With HSE06+D3(BJ), we obtain for a sheet of Ni2AsSe2 a density of states within about 0.2 eV of the Fermi level of 0.273 states/eV per atom.
Calculations on a sheet of cobalt(II) selenide (2L, θ = 180°, Se atop Co) with optB86b-vdW yield a density of states within about 0.2 eV of the Fermi level of 0.904 states/eV per atom.